Calculated properties

Compound	Case	Functional	Remark	Result
4H-silicon carbide	point defect Re_Si, 4H polytype, charge +1, spin 1, on the quasi-cubic site of Si, about C3v symmetry, nucleus: C with 4 Si at 1.88 Å, 4.82 Å from the atom with the most spin, mean of 3 alike	HSE06 hybrid DFT	-	¹³C isotropic hyperfine parameter a_iso 1.48 MHz; dipolar part of the ¹³C hyperfine interaction, (A∥ − A_iso)/2 0.40 MHz; net spin within the atom's Voronoi cell 0.005 electrons; spin-up minus spin-down p occupation in the atom's PAW sphere 0.003 electrons
diamond (carbon)	Sn_C–V_C center, charge -1, spin 1/2, about C2h symmetry, nucleus: C with 4 C at 1.52 to 1.55 Å, 2.4 Å from the atom with the most spin, mean of 4 alike	PBEsol on HSE06 geometries	not a gapped ground state in this method	¹³C isotropic hyperfine parameter a_iso 6.25 MHz; dipolar part of the ¹³C hyperfine interaction, (A∥ − A_iso)/2 1.40 MHz; net spin within the atom's Voronoi cell 0.010 electrons